Calculated properties

## Tl2SrSnSe3 (space group R3m)
r2SCAN+rVV10 results
energy of formation: -0.97 eV per atom

## Zn2NF (space group P4_12_12)
r2SCAN+rVV10 results
net moment: 0.00 μB per atom

## Ir2Pt3Al2P (space group P-42m)
r²SCAN results
energy of formation: -0.58 eV per atom

## MgCuGe (space group P4/nmm)
r²SCAN results
net moment: 0.00 μB per atom